formula & symmetry & functional & calculated band gap [eV] \\
\hline
PbB$_{2}$O$_{3}$F$_{2}$ & P31m & hybrid DFT (HSE06) & 6.73 \\